We ran r²SCAN on C-site Pb in 4H-CSi (at the 2b Wyckoff position with 4 Si nearest neighbours, average distance 1.88 Å) (remark: this charge state isn't settled) and found that its Bader charge on Pb for defect charge state q = +3 is -0.46 e and its Bader charge on Pb for defect charge state q = +2 is -0.91 e.
We ran r²SCAN on Pb on Ge's site in rutile GeO2 (P42/mnm) and found that its Bader charge on Pb for defect charge state q = 0 is 2.34 e.